DFT results

## a-HfO2 with an OH site density of 6.7 sites/nm², reaction O-H* + HfCpCl3 → O-Hf(C5H5)Cl2* + HCl (HfCpCl3 = trichloro(cyclopentadienyl)hafnium) at a full inhibitor layer of butanethiol (bound by BuSH + OH* → C4H9S* + H2O; 3.3 per nm²), 1.19 nm² supercell
optB88-vdW//r2SCAN+rVV10 results
remark: not checked against measurements; one patch of a glass that a learned potential made
reaction energy (from the separated reactants to the separated products): -0.41 eV